| Compound | Space group | Case | Functional | Result |
|---|---|---|---|---|
| Ti-Sn compound Ti2Sn | - | (10-10) slab, ca. 8 Å thick, outermost tin exchanged for lead | WC | density of states N(E) averaged over approximately E_F ± 0.2 eV 1.174 states/eV per atom |
| In2Al3Sb5 | Imm2 | (100) surface, 8.9 Å film | rev-vdW-DF2 | calculated E_gap 0.85 eV |